| Compound | Space group | Case | Functional | Result | expt. |
|---|---|---|---|---|---|
| Rb3GaO3 | C2/m | (0 0 1) face | r2SCAN | surface formation energy 0.46 J m-2 | - |
| Ti5Al2C2N | R-3m | - | r2SCAN | enthalpy of formation -1.04 eV per atom | - |
| Ba4Cu2O7 | C2/m | - | r²SCAN+U | magnetization M 0.00 μB per atom | - |
| ZnInSbTe | R3m | - | HSE06+D3 | calculated band gap Eg 1.16 eV | - |
| MgZn2N2 | P-3m1 | - | optB86b-vdW | magnetization M 0.00 μB per atom | - |
| Ni5Os2 | C2/c | (2 0 1) face, spin-paired calculation | r2SCAN | vacuum work function 5.28 eV | - |
| NiPdSn4 | P4/mmm | - | r2SCAN | enthalpy of formation -0.23 eV per atom | - |
| La3TiO | Pm-3m | - | r²SCAN+rVV10 | enthalpy of formation -1.13 eV per atom | - |
| Mg5Ga2 | Ibam | - | r2SCAN | enthalpy of formation -0.14 eV per atom | formation enthalpy -76.3 kJ/mol (referred to solid Mg and solid Ga) |
| Na3Cd4 | Immm | (017) surface | r²SCAN+rVV10 | vacuum work function 3.34 eV | - |
| Sr2Zr7O16 | R-3 | - | r²SCAN+rVV10 | volumetric mass density 5.61 g cm⁻³; formation energy with respect to competing phases -4 meV/atom; E_coh 7.40 eV per atom | - |
| Pr2Sn2O7 | Fd-3m | - | r2SCAN | bulk elastic modulus 178 GPa | - |
| AuCl2 | P-1 | - | r²SCAN+rVV10 | calculated band gap Eg 0.82 eV | - |
| CsSbF6 | R-3 | - | optB86b-vdW | magnetization M 0.00 μB per atom | - |
| Cd4BeTe5 | I-4 | - | an independent-particle absorption spectrum (r²SCAN, shifted to G0W0's gap) | maximum theoretical power conversion efficiency (PCE) of a solar absorber layer 30 nm thick 4.58 %; calculated offset of the absorption edge above Eg 0.03 eV; optical birefringence at 589 nm 0.012; index of refraction at 589 nm 2.91 | - |
| Na3Ag3Ga8 | Immm | - | r²SCAN with the coupling to phonons | electronic heat capacity coefficient γel (r2SCAN functional) 14.53 mJ/(mol K²) | - |